When the (110) surface of V3Mo (space group Fm-3m) (8.5 Å film) is calculated with r2SCAN+SOC, the E_vac − EF is 4.73 eV.